First-principles data

When the 237Np Mössbauer spectrum of Np2Se5 in P42/nmc is calculated with r²SCAN, the δ_IS (Np, rel. to NpAl2) is 19 mm/s.
When the 237Np Mössbauer spectrum of Rb3PaNp3S8 in R-3m is calculated with r2SCAN+rVV10, the δ_IS (Np, rel. to NpAl2) is 22 mm/s.
When the 237Np Mössbauer spectrum of Li3Pb2NpSe6 in C2/m is calculated with r2SCAN+rVV10, the δ_IS (Np, rel. to NpAl2) is -3 mm/s.
When the 237Np Mössbauer spectrum of NpPd2Si2 in I4/mmm is calculated with r²SCAN, the δ_IS (Np, rel. to NpAl2) is 17 mm/s.
We ran r²SCAN on the 237Np Mössbauer spectrum of Li2AgNpO6 in C2/m (remark: Its Ag is formally divalent, but has no moment here. Opposed spins weren't tried, and may lie lower and have a far wider gap, so this state and its values may be false) and found that its δ_IS (Np, rel. to NpAl2) is -81 mm/s.
We ran r2SCAN+rVV10 on the 237Np Mössbauer spectrum of NpCl6 in R-3 and found that its δ_IS (Np, rel. to NpAl2) is -44 mm/s.
We ran r2SCAN+rVV10 on the 237Np Mössbauer spectrum of K3LiNp2S6 in C2/m and found that its δ_IS (Np, rel. to NpAl2) is -4 mm/s.
We ran r2SCAN+rVV10 on the 237Np Mössbauer spectrum of Na4NpSb3Te8 in R-3m and found that its δ_IS (Np, rel. to NpAl2) is 22 mm/s.
When the 237Np Mössbauer spectrum of Tl8NpSe6 in R-3 is calculated with r2SCAN+rVV10, the δ_IS (Np, rel. to NpAl2) is 0.00 mm/s.
We ran r2SCAN+rVV10 on the 237Np Mössbauer spectrum of Tl3Bi3NpS8 in R-3m and found that its δ_IS (Np, rel. to NpAl2) is -6 mm/s.
We ran r²SCAN on the 237Np Mössbauer spectrum of CdNpVO6 in C2/c and found that its δ_IS (Np, rel. to NpAl2) is -20 mm/s.
When the 237Np Mössbauer spectrum of Rb4NpO5 in I4 is calculated with r²SCAN, the δ_IS (Np, rel. to NpAl2) is -55 mm/s.
We ran r²SCAN on the 237Np Mössbauer spectrum of K2FeNpO6 in Fm-3m and found that its δ_IS (Np, rel. to NpAl2) is -79 mm/s.
We ran r2SCAN+rVV10 on the 237Np Mössbauer spectrum of NaCuNpBr6 in P-31c and found that its δ_IS (Np, rel. to NpAl2) is 0.00 mm/s.
We ran r2SCAN+rVV10 on the 237Np Mössbauer spectrum of Sr2CeNpP4 in P2/m and found that its δ_IS (Np, rel. to NpAl2) is -2 mm/s.
We ran r²SCAN on the 237Np Mössbauer spectrum of K2BaNpF8 in I-4m2 and found that its δ_IS (Np, rel. to NpAl2) is -4 mm/s.